We ran BEEF-vdW on CrPt (Pmma, orthorhombic) ((001) in-plane biaxial strain of -1%) and found that its net magnetic moment μ is 0.00 Bohr magnetons per atom.
We ran PET-OMat-S (machine-learned potential) on Ni2PdIn2 (P3m1, trigonal) and found that its arithmetic mean of the Voigt and Reuss shear moduli is 31.11 GPa, its modulus of elasticity (Hill average) is 85.02 GPa, its single-crystal elastic constant C11 is 148.3 GPa, its single-crystal elastic constant C12 is 103.7 GPa, its single-crystal elastic constant C13 is 63.15 GPa and its single-crystal elastic constant C33 is 197.3 GPa.
We ran Stillinger-Weber (force field) on ordered Cd0.375Hg0.125Zn0.5Se (R3m, rhombohedral) and found that its lowest optical phonon frequency at Γ (imaginary shown as negative) is 22.38 cm^-1.
When ordered Ba0.5Sr0.5ZrO3 (Amm2, orthorhombic) is calculated with SCAN, the volume is 14.5 Å³ per atom.